First-principles data

At the MACE-MPA-0 (machine-learned potential) level, Sc₅Al₃ [P4/mmm] shows an elastic constant C44 of 65.97 GPa, a Poisson's ratio (Hill average) of 0.247, a longitudinal speed of sound in a polycrystal of 6.269 km/s, a transverse speed of sound in a polycrystal of 3.636 km/s and an elastic Debye temperature of 435.7 K.

At the PBEsol level, CsH [Pm-3m] (+2% biaxial strain in the (111) plane) shows a hole mass (harmonic mean over directions) of 0.394 m_e, an energy relative to the unstrained cell of 1.453 meV/atom and a mean in-plane stress, positive in tension of 0.491 GPa.

At the r2SCAN level, Al₅Cd [Pmma] (at the lattice parameters of Al₅Zn) shows a mean distance to the nearest neighbour of 2.693 Å and a mean distance from the Cd site to its 11 nearest neighbours of 2.794 Å.

At the r2SCAN level, Hf₄Ru₅Li [P4/mmm] (at the lattice parameters of Hf₄Ru₅Zn) shows a mean distance to the nearest neighbour of 2.729 Å and a mean distance from the Li site to its 14 nearest neighbours of 2.861 Å.

At the WC level, TiVFeCo [F-43m] shows a theoretical band gap of 0.0 eV.

According to PET-OMAD-S (machine-learned potential), Nb₂Ag [Fmmm] has a bulk modulus of 147 GPa.

At the PBEsol level, lanthanum antimonide [P4/mmm] (at the lattice parameters of PuSb) shows a lowest optical phonon at the zone centre (negative if imaginary) of 114.2 cm⁻¹.

According to r2SCAN, CaYAg2Ga4 [Amm2] (-4.5% uniaxial strain along [100], other dimensions held) has a density of states within about 0.2 eV of the Fermi level of 0.263 states/eV per atom, an energy relative to the unstrained cell of 18.33 meV/atom and a uniaxial stress, positive in tension of -6.711 GPa.

At the HSEsol level, Ge₃As₂Sb [C2/m] (biaxially strained by +3% in the (001) plane, cell otherwise fixed) shows a theoretical band gap of 0.6 eV.

According to TM, NbRu₂Cu₃Al₂ [P3m1] has a theoretical band gap of 0.0 eV.

According to SevenNet-l3i5 (machine-learned potential), V3Cr3Sb2 [R32] has a formation energy of -0.1 eV/atom.

At the HSE06+D3 level, CI₃F₃Si [C2/m] shows a shortest distance from I to its first shell of neighbours of 2.408 Å and a longest distance from I to its first shell of neighbours of 2.412 Å.

According to PET-OMat-S (machine-learned potential), AuCu₂Ag [P4/mmm] has an elastic constant C44 of 59.05 GPa, a Poisson's ratio (Hill average) of 0.380, a longitudinal speed of sound in a polycrystal of 3.720 km/s, a transverse speed of sound in a polycrystal of 1.636 km/s and an elastic Debye temperature of 223.9 K.

According to PBEsol, VSe [P63/mmc] (+2% biaxial strain in the (0001) plane) (remark: not the ground state) has a density of states within about 0.2 eV of the Fermi level of 0.812 states/eV per atom, a mean Fermi velocity of 2.260 10⁵ m/s, a spin polarisation near the Fermi level of 44.77 %, a largest spin moment on one atom of 1.864 μB, an energy relative to the unstrained cell of 3.518 meV/atom and a mean in-plane stress, positive in tension of 2.159 GPa.

At the r2SCAN level, WMo₁₁ [Immm] (strained +1.8% in shear between [001] and [010]) shows a density of states within about 0.4 eV of the Fermi level of 0.579 states/eV per atom, an energy relative to the unstrained cell of 1.846 meV/atom and a shear stress of 2.053 GPa.

At the PBEsol level, Mg₂CdHg₃O₆ [C2/m] shows a formation energy of -1.3 eV/atom.